Computed values

At the TASK on r2SCAN geometries level, InGaZnO4 (R3m) with Lu on 25% of the In sites (3.1×10²¹ cm⁻³) (crystal with Ga and Zn in separate layers, periodic array of neutral dopants, at the undoped r2SCAN lattice, no spin-orbit coupling) (remark: not checked against measurements) shows a doped-to-undoped conduction band velocity ratio at the filling level for one electron per dopant, corrected for supercell band folding of 0.99, an unfolded CB spectral weight at EF assuming 1 e⁻ per dopant of 95 %, a fraction of conduction-band weight on lutetium at the level one electron per dopant would fill to of 1.7 % and a projected weight of the undoped conduction band on the atom to be replaced, at the level one electron per dopant would reach of 5.8 %.
At the r2SCAN on r2SCAN+rVV10 geometries level, 2H-MoS2:V (P63/mmc, [V] = 3.7×10²⁰ cm⁻³, 2% of Mo sites) (bulk layered crystal, periodic array of neutral dopants, at the undoped r2SCAN+rVV10 lattice, no spin-orbit coupling) (remark: not checked against measurements) shows a folding-corrected band slope dE/dk at the Fermi surface relative to the undoped band's of 0.97, a Bloch character of the unfolded band at the Fermi energy of 87 %, a V character of the band at the Fermi surface of 6.3 % and a band weight on replaced host atom (undoped, at FS) of 1.4 %.
At the HSE06 on r2SCAN geometries level, cubic In2O3 (Ia-3) doped with 1.9×10²¹ cm⁻³ Ge (6.25% of the In sites) (periodic array of neutral dopants, site beside 6 O, at the undoped r2SCAN lattice, site symmetry -3, no spin-orbit coupling) (remark: not checked against measurements; another form is close in energy, and other methods may prefer it) shows a folding-corrected band slope dE/dk at the Fermi surface relative to the undoped band's of 1.03, a Bloch character of the unfolded band at the Fermi energy of 96 %, a Ge character of the band at the Fermi surface of 3.7 % and a band weight on replaced host atom (undoped, at FS) of 3.4 %.
According to r²SCAN, heavily thallium-doped SiGe (F-43m, 1.5×10²¹ dopant atoms/cm³ on 6.25% of the germanium sites) (ordered alloy, periodic array of neutral dopants, at the undoped r2SCAN lattice, no spin-orbit coupling) (remark: not checked against measurements; the mass is rough, as the band is strongly mixed) has a folding-corrected band slope dE/dk at the Fermi surface relative to the undoped band's of 0.99.
According to LAK on r2SCAN geometries, heavily doped InGaZnO4 (R3m) in which 3.1×10²¹ germanium atoms per cm³ replace 25% of the gallium atoms (crystal with Ga and Zn in separate layers, periodic array of neutral dopants, at the undoped r2SCAN lattice, no spin-orbit coupling) (remark: not checked against measurements) has a folding-corrected band slope dE/dk at the Fermi surface relative to the undoped band's of 1, a Bloch character of the unfolded band at the Fermi energy of 93 %, a Ge character of the band at the Fermi surface of 9.6 % and a band weight on replaced host atom (undoped, at FS) of 4.5 %.
According to HSE06 on r2SCAN geometries, β-Ga2O3 (C2/m) with I on 2.78% of the O sites (1.6×10²¹ cm⁻³) (periodic array of neutral dopants, site beside 3 Ga (1 of them tetrahedral), at the undoped r2SCAN lattice, no spin-orbit coupling) (remark: not checked against measurements; forms that distort the whole host were lower) has a folding-corrected band slope dE/dk at the Fermi surface relative to the undoped band's of 1.04, a Bloch character of the unfolded band at the Fermi energy of 88 %, an I character of the band at the Fermi surface of 1.9 % and a band weight on replaced host atom (undoped, at FS) of 1.5 %.
At the r²SCAN level, the F-43m InAs host with cadmium incorporated at 3.7% of the indium lattice positions (6.6×10²⁰ cm⁻³) (periodic array of neutral dopants, at the undoped r2SCAN+rVV10 lattice, no spin-orbit coupling) (remark: not checked against measurements) shows a folding-corrected band slope dE/dk at the Fermi surface relative to the undoped band's of 0.99, a Bloch character of the unfolded band at the Fermi energy of 94 %, a Cd character of the band at the Fermi surface of 3.0 % and a band weight on replaced host atom (undoped, at FS) of 1.0 %.
According to TASK on r2SCAN geometries, indium-doped silicon (Fd-3m) with a substitutional dopant concentration of 7.7×10²⁰ cm⁻³ (1.56 at.%) (periodic array of neutral dopants, at the undoped r2SCAN lattice, no spin-orbit coupling) (remark: not checked against measurements) has a folding-corrected band slope dE/dk at the Fermi surface relative to the undoped band's of 0.96, a Bloch character of the unfolded band at the Fermi energy of 73 %, an In character of the band at the Fermi surface of 10 % and a band weight on replaced host atom (undoped, at FS) of 1.6 %.
At the TASK on r2SCAN geometries level, arsenic-doped germanium (Fd-3m) with a substitutional dopant concentration of 6.8×10²⁰ cm⁻³ (1.56 at.%) (periodic array of neutral dopants, at the undoped r2SCAN lattice, no spin-orbit coupling, conduction band edge taken at L) (remark: not checked against measurements) shows a folding-corrected band slope dE/dk at the Fermi surface relative to the undoped band's of 0.96, a Bloch character of the unfolded band at the Fermi energy of 86 %, an As character of the band at the Fermi surface of 6.3 % and a band weight on replaced host atom (undoped, at FS) of 1.6 %.
According to LAK on r2SCAN geometries, the F-43m InAs host with oxygen incorporated at 1.56% of the arsenic lattice positions (2.8×10²⁰ cm⁻³) (periodic array of neutral dopants, at the undoped r2SCAN+rVV10 lattice, no spin-orbit coupling) (remark: not checked against measurements; its carriers are neither clearly free nor bound) has a doped-to-undoped conduction band velocity ratio at the filling level for one electron per dopant, corrected for supercell band folding of 0.67, an unfolded CB spectral weight at EF assuming 1 e⁻ per dopant of 81 %, a fraction of conduction-band weight on oxygen at the level one electron per dopant would fill to of 1.6 % and a projected weight of the undoped conduction band on the atom to be replaced, at the level one electron per dopant would reach of 0.6 %.
At the TASK on r2SCAN geometries level, Ge (Fd-3m) with Al on 0.463% of the Ge sites (2.0×10²⁰ cm⁻³) (periodic array of neutral dopants, at the undoped r2SCAN lattice, no spin-orbit coupling, conduction band edge taken at L) (remark: not checked against measurements) shows a folding-corrected band slope dE/dk at the Fermi surface relative to the undoped band's of 0.99, a Bloch character of the unfolded band at the Fermi energy of 98 %, an Al character of the band at the Fermi surface of 0.5 % and a band weight on replaced host atom (undoped, at FS) of 0.5 %.
At the r²SCAN level, Sb-doped 3C-SiC (F-43m) with 3.7% of the C sites substituted (1.8×10²¹ cm⁻³) (periodic array of neutral dopants, at the undoped r2SCAN lattice, no spin-orbit coupling) (remark: not checked against measurements) shows a folding-corrected band slope dE/dk at the Fermi surface relative to the undoped band's of 0.99, a Bloch character of the unfolded band at the Fermi energy of 81 %, a Sb character of the band at the Fermi surface of 5.6 % and a band weight on replaced host atom (undoped, at FS) of 1.1 %.